{"formula": "monoclinic PtPd₂Zn₆", "sg": "C2/m, #12", "xc": "LDA", "DOS within ~0.2 eV of EF [states/eV per atom]": 0.254}
{"formula": "orthorhombic Co₅Ni₃Pt₂", "sg": "Amm2, #38", "xc": "GGA-PBEsol", "DOS within ~0.2 eV of EF [states/eV per atom]": 1.024, "spin polarization around the Fermi energy [%]": -67.78, "largest atomic spin magnetic moment [μB]": 1.811}
{"formula": "tetragonal WZnAl₂", "sg": "I4/mmm, #139", "xc": "HSE", "DOS within ~0.2 eV of EF [states/eV per atom]": 0.048}
{"formula": "cubic ScPtCuGa", "sg": "F-43m, #216", "xc": "r²SCAN", "DOS within ~0.2 eV of EF [states/eV per atom]": 0.440, "mean magnitude of the group velocity on the Fermi surface [10⁵ m/s]": 5.976}
{"formula": "C15 NbCo2", "sg": "Fd-3m", "xc": "LAK", "remark": "doubtful: the average over energy may be far from the value at the Fermi level itself, and can even change the other way", "DOS within ~0.2 eV of EF [states/eV per atom]": 1.400}
{"formula": "Y2Co2In", "sg": "Immm", "xc": "BEEF-vdW", "DOS within ~0.2 eV of EF [states/eV per atom]": 0.781, "spin polarization around the Fermi energy [%]": -0.44, "largest atomic spin magnetic moment [μB]": 0.564}
{"formula": "monoclinic Cu₂Ge₂PBi₃", "sg": "C2, #5", "case": "in the Cu₂Sn₂PBi₃ lattice", "xc": "HSE", "DOS within ~0.2 eV of EF [states/eV per atom]": 0.139}
{"formula": "rhombohedral MgCu₄P₂", "sg": "R-3m, #166", "case": "uniaxial [11-20] strain of -2%", "xc": "GGA-PBEsol", "DOS within ~0.2 eV of EF [states/eV per atom]": 0.154, "E_strain [meV/atom]": 1.079, "uniaxial stress (+ tensile, − compressive) [GPa]": -0.673}
{"formula": "hcp rhodium", "xc": "r²SCAN", "DOS within ~0.2 eV of EF [states/eV per atom]": 1.649, "mean magnitude of the group velocity on the Fermi surface [10⁵ m/s]": 3.880, "energy relative to fcc [meV/atom]": 45.39}
{"formula": "rhombohedral CuAgIrBr₆", "sg": "R3, #146", "case": "under biaxial strain of +2.4% in the (0001) plane", "xc": "r2SCAN+D3(BJ)-ATM", "DOS within ~0.2 eV of EF [states/eV per atom]": 0.714, "E_strain [meV/atom]": 7.112, "average in-plane stress (σxx + σyy)/2 (tensile > 0) [GPa]": 1.820}
{"formula": "Ta6AgAu", "sg": "Pm-3", "xc": "MS2", "DOS within ~0.2 eV of EF [states/eV per atom]": 1.493}
{"formula": "orthorhombic Zn₇Cu", "sg": "Fmmm, #69", "case": "under biaxial strain of -1.5% in the (010) plane", "xc": "HSE", "remark": "doubtful: the k-mesh, or the interpolation on it, may be too coarse", "DOS within ~0.2 eV of EF [states/eV per atom]": 0.257}
{"formula": "CoNiHf3Si4", "sg": "Cm", "xc": "r²SCAN", "DOS within ~0.2 eV of EF [states/eV per atom]": 0.486}
{"formula": "orthorhombic Ti₃NbMn₄", "sg": "Pmmm, #47", "xc": "BEEF-vdW", "DOS within ~0.2 eV of EF [states/eV per atom]": 0.946}
{"formula": "monoclinic Pd₂Ni₃In₂", "sg": "C2/m, #12", "xc": "vdW-DF-cx", "DOS within ~0.2 eV of EF [states/eV per atom]": 0.718}
{"formula": "tetragonal VPd₅Si", "sg": "P4/mmm, #123", "xc": "LDA (VWN)", "DOS within ~0.2 eV of EF [states/eV per atom]": 0.784, "spin polarization around the Fermi energy [%]": 85.90, "largest atomic spin magnetic moment [μB]": 1.366}
{"formula": "Al5SiS4", "sg": "I4/m", "xc": "WC", "DOS within ~0.2 eV of EF [states/eV per atom]": 0.253}
{"formula": "HfMnRhNi", "sg": "F-43m", "xc": "OFR2", "DOS within ~0.2 eV of EF [states/eV per atom]": 0.796, "mean magnitude of the group velocity on the Fermi surface [10⁵ m/s]": 3.880, "spin polarization around the Fermi energy [%]": -8.84, "largest atomic spin magnetic moment [μB]": 3.816}
{"formula": "hexagonal YCr₃Ni₂", "sg": "P6/mmm, #191", "xc": "r²SCAN", "DOS within ~0.2 eV of EF [states/eV per atom]": 1.335}
{"formula": "tetragonal BaAu₂P₂", "sg": "I4/mmm, #139", "xc": "r²SCAN", "DOS within ~0.2 eV of EF [states/eV per atom]": 0.190}
{"formula": "tetragonal Sc₂Pd₃Ag", "sg": "P4mm, #99", "xc": "LDA", "DOS within ~0.2 eV of EF [states/eV per atom]": 0.609}
{"formula": "tetragonal Sr₂Ti₂Sb₂OF₂", "sg": "I4/mmm, #139", "case": "under biaxial strain of +2% in the (001) plane", "xc": "TPSS", "DOS within ~0.2 eV of EF [states/eV per atom]": 0.430}
{"formula": "tetragonal CrNi₆Pb", "sg": "P4/mmm, #123", "xc": "AM05", "DOS within ~0.2 eV of EF [states/eV per atom]": 0.954, "spin polarization around the Fermi energy [%]": 61.74, "largest atomic spin magnetic moment [μB]": 1.523}
{"formula": "tetragonal ordered LaNiSn₀.₅Si₀.₅As", "sg": "P4mm, #99", "case": "under biaxial strain of -1% in the (001) plane", "xc": "r²SCAN", "DOS within ~0.2 eV of EF [states/eV per atom]": 0.555, "E_strain [meV/atom]": 2.248, "average in-plane stress (σxx + σyy)/2 (tensile > 0) [GPa]": -1.696}
{"formula": "Co2Ni3Al3", "sg": "Amm2", "case": "at 10 GPa", "xc": "BEEF-vdW", "DOS within ~0.2 eV of EF [states/eV per atom]": 0.648, "spin polarization around the Fermi energy [%]": -52.60, "largest atomic spin magnetic moment [μB]": 0.829}
{"formula": "trigonal Sc₂AuAl₃", "sg": "P3m1, #156", "xc": "GGA-PBEsol", "DOS within ~0.2 eV of EF [states/eV per atom]": 0.616}
{"formula": "hexagonal ScBr₂I", "sg": "P6₃/mmc, #194", "xc": "WC", "DOS within ~0.2 eV of EF [states/eV per atom]": 0.760}
{"formula": "cubic gold monosulfide", "sg": "Fm-3m, #225", "xc": "LDA (VWN)", "DOS within ~0.2 eV of EF [states/eV per atom]": 0.452, "mean magnitude of the group velocity on the Fermi surface [10⁵ m/s]": 10.24}
{"formula": "monoclinic NbZr₂Te₃SSe₂", "sg": "Cm, #8", "xc": "optB88-vdW", "DOS within ~0.2 eV of EF [states/eV per atom]": 0.481}
{"formula": "Ti2TaSn", "sg": "P42/mmc", "xc": "r2SCAN+SOC", "DOS within ~0.2 eV of EF [states/eV per atom]": 1.512}
{"formula": "tetragonal TiNiCo₂", "sg": "P4/mmm, #123", "case": "P = 2.5 GPa", "xc": "LDA", "DOS within ~0.2 eV of EF [states/eV per atom]": 1.204, "mean magnitude of the group velocity on the Fermi surface [10⁵ m/s]": 2.154, "spin polarization around the Fermi energy [%]": -13.47, "largest atomic spin magnetic moment [μB]": 0.526}
{"formula": "Re3Ge", "sg": "I4/mmm", "case": "on the lattice of Mn3Ge", "xc": "r²SCAN", "DOS within ~0.2 eV of EF [states/eV per atom]": 0.959, "mean magnitude of the group velocity on the Fermi surface [10⁵ m/s]": 4.659}